{"formula": "the aqueous cleavage of the Ga-As bond of Ga(OH)2(H2O)-AsH2 (a cluster model of GaAs) by OH⁻", "case": "1 further explicit water, etchant at 1 mol/L, hydrolysis", "xc": "PBE0-D3(BJ)/SMD//B3LYP-D4", "remark": "this method missed its lab check; includes the metal's uptake of water; the metal may hold too few waters; with so few waters the separated reactants lie too high, so the etchant seems too reactive", "ΔG(INT) vs. separated reactants, bond cleaved and no new non-water ligand on the metal, 25 °C [kJ/mol]": 3.4}
{"formula": "H-terminated Si(100)-(2×1) (one H per dimer atom)", "case": "band of the skeletal bend at N bonded to two C and Hf (mixed with the skeletal bend at Hf bonded to three N and Si; the 3rd highest in wavenumber of 3 such; 2 modes per cell) at the reacting site after the step Si-H* + Hf(NEt2)4 → Si-Hf(NEt2)3* + HNEt2, cell area 1.2 nm²", "xc": "r²SCAN+rVV10", "remark": "the product may have lower forms", "intensity-weighted mean harmonic frequency [1/cm]": 387, "harmonic band position after H → D exchange [1/cm]": 338}
{"formula": "SiH₃SiH₂* on Si-terminated NbSi₂(101̄2) precovered by CH₃O* at 7.8 nm⁻²", "case": "surface cell area 1.53 nm²", "xc": "r²SCAN+rVV10//rev-vdW-DF2", "remark": "the same calculation in rev-vdW-DF2 missed its lab check on clean surfaces; the surface itself rearranges; an adsorbed state may be short-lived; the clean surface was searched harder than the layer", "change in adsorption energy relative to the clean surface (positive = weaker binding) [eV]": 2.24}
{"formula": "adsorbed SiCH₃ → adsorbed CH₃ + adsorbed Si on θ-CuAl₂(101) with Al/Cu termination", "xc": "harmonic transition-state theory on rev-vdW-DF2", "remark": "this method missed its lab check on barriers", "log10 kf(200 °C) in s⁻¹": 2.6, "log10 kf(300 °C) in s⁻¹": 4.2, "log10 kf(400 °C) in s⁻¹": 5.4, "common logarithm of the rate constant of the back reaction in s⁻¹ per site, at 300 °C and unit coverages": 4.7}
{"formula": "Mo3Si", "sg": "Pm-3n", "case": "dissolved Al, rich limits set by the pure elements or spontaneous vacancies, ignoring other compounds", "xc": "RPBE on r²SCAN geometries", "remark": "the same calculation in r2SCAN missed its lab check; this route is in doubt", "activation energy for Mo-vacancy-mediated diffusion at equilibrium under Mo-rich conditions, referenced to the most stable site [eV]": 5.83, "equilibrium Ea for Mo-vacancy-assisted diffusion from the ground-state site, Si-rich [eV]": 3.79}
{"formula": "rutile GeO₂ (P42/mnm) doped with Cl on 3.12% of the O sites (2.2×10²¹ cm⁻³)", "case": "neutral dopants on a regular lattice, r2SCAN cell of the dopant-free crystal, SOC off", "xc": "TASK on r²SCAN geometries", "remark": "not checked against measurements", "EF − EC (rigid-band approximation, undoped host at the same electron concentration) [eV]": 1.492, "rigid-band DOS at EF of the host at the same n-type carrier concentration [per eV per cm³]": 3e+21}
{"formula": "tantalum nitride", "sg": "P6̄m2, No. 187", "case": "rhenium on the tantalum site (Re_Ta)", "xc": "RPBE on r²SCAN geometries", "remark": "not checked against measurements", "solution energy of Re relative to bulk Re and bulk Ta [eV]": 3.23}
{"formula": "HfZrO4", "sg": "Pc", "case": "Al on Zr's site next to N on O's site, polar orthorhombic phase, Hf and Zr in alternate (001) planes, charge +3, spin 1/2, on the O site with 1 Hf and 2 Zr at a mean 2.11 Å, about C1 symmetry, nucleus: Zr with 7 O at 2.09 to 2.30 Å, 3.01 Å from the atom with the most spin", "xc": "DD-PBE0 on HSE06 geometries", "CQ(⁹¹Zr) [MHz]": 21.9, "atomic spin population (Voronoi partitioning) [electrons]": 0.002}
{"formula": "zinc selenide", "case": "lithium-indium pair (Li_Zn–In_Zn), charge 0, Cs symmetry, local vibrational mode: the 2nd highest of 3", "xc": "r2SCAN meta-GGA", "isotope shift Δω of the harmonic mode frequency for the ⁶Li defect relative to the ⁷Li defect [1/cm]": 30.0}
{"formula": "4H-silicon carbide", "case": "vacancy-nitrogen pair (V_C–N_C), on a hexagonal C lattice site and a quasi-cubic C lattice site, respectively, total spin moment 1 μB in the 0 charge state and 0 μB in the -1 charge state", "xc": "DD-r²SCAN", "remark": "such values missed their lab check", "vertical emission energy for radiative capture of an electron by the defect in charge state 0 [eV]": 0.69, "vertical optical transition energy for electron ionization at q = -1 [eV]": 1.74, "vertical emission energy for radiative hole capture at charge state -1 [eV]": 1.76, "E_abs for hole photoemission to the valence band from q = 0 (vertical) [eV]": 2.81}
{"formula": "Cu–CF₂C(O)CHC(CF₃)O bond cleavage in Cu(CF₂C(O)CHC(CF₃)O)*, giving Cu* and CF₂C(O)CHC(CF₃)O*, on Al/Cu-terminated η2-CuAl(001) (axes b < c < a)", "xc": "r²SCAN+rVV10//rev-vdW-DF2", "remark": "this method puts whole depositions too far uphill", "ΔE of reaction with adsorbates at infinite separation [eV]": 0.01}
{"formula": "Zn₂SiO₄ in non-crystalline form", "case": "reaction Si-O + H2 → Si-H + H-O of one molecule with one Si-O bond, local environment of one typical 1.6 Å bond: 4 O around the attacked Si, 1 Si and 2 Zn around the leaving O, whose remaining bonds make 96° and 149° with that bond", "xc": "transition-state theory on r²SCAN+rVV10", "remark": "not checked against measurements; a learned potential made the glass; other bonds change too; the search is unsure in glasses with a metal; reducing the cations instead may be far more favourable; the attacked bond doesn't fully break; no tunnelling or back reaction", "log₁₀ k (k in s⁻¹, from the reactant complex, 400 °C)": 0.1, "log10 of the reaction rate per bond in s⁻¹ at 400 °C, in equilibrium with the gas at 1 bar": -6.9, "log₁₀ k (k in s⁻¹, from the reactant complex, 900 °C)": 5.2, "log10 of the reaction rate per bond in s⁻¹ at 900 °C, in equilibrium with the gas at 1 bar": -1.1}